Calculated properties

formula, case, method, remark, stable charge across the gap of amorphous InGa3Zn2O8 [e]
W_Ga-H complex near the a-HfO₂/a-InGa₃Zn₂O₈ interface, 4.0 Å into the amorphous InGa3Zn2O8 from interface 1, DFT-HSE06, one site in one model; shallow levels aren't counted; includes a wider rearrangement of the stack, 4